{"compound": "Co3Fe", "space_group": "Cmmm", "system": "+2.4% (001) biaxial strain, out-of-plane dimension fixed", "method": "GGA-PBEsol", "density of states within about 0.2 eV of the Fermi level [states/eV per atom]": 1.033, "mean Fermi velocity [10⁵ m/s]": 3.041, "spin polarisation near the Fermi level [%]": -69.55, "largest spin moment on one atom [μB]": 2.566, "energy relative to the unstrained cell [meV/atom]": 19.46, "mean in-plane stress, positive in tension [GPa]": 11.42}
{"compound": "TiMg4SiO8", "space_group": "P3m1", "method": "TPSS", "remark": "doubtful", "electron effective mass [m_e]": 9.33}
{"compound": "MoWSe6", "space_group": "P4/mmm", "method": "PET-OMAD-S (machine-learned potential)", "lowest optical phonon at the zone centre (negative if imaginary) [cm⁻¹]": -75.21}
{"compound": "MoTi", "space_group": "C2/m", "system": "uniaxial strain ∥ [001]: +2.25%", "method": "DFT-LDA", "longest distance from Ti to its first shell of neighbours [Å]": 3.410, "mean transverse strain [%]": -0.654}
{"compound": "CoPtCu6", "space_group": "P-6m2", "method": "PET-OMat-S (machine-learned potential)", "remark": "without LO-TO splitting", "highest zone-center phonon [cm-1]": 238}
{"compound": "stannic oxide (SnO2)", "space_group": "P3_121", "system": "+1% (10-10) biaxial strain, out-of-plane dimension fixed", "method": "PBE0", "remark": "doubtful: it includes the strain energy of another functional's geometry", "energy relative to the unstrained cell [meV/atom]": 1.595}
{"compound": "antifluorite beryllium carbide", "system": "(110)-plane biaxial strain: +1.6%", "method": "GGA-PBEsol", "remark": "without LO-TO splitting", "highest zone-center phonon [cm-1]": 700}
{"compound": "CoEr2O4", "space_group": "Cmce", "method": "PBE+U", "lattice constant a [Å]": 5.278, "lattice constant b [Å]": 11.60, "lattice constant c [Å]": 5.638}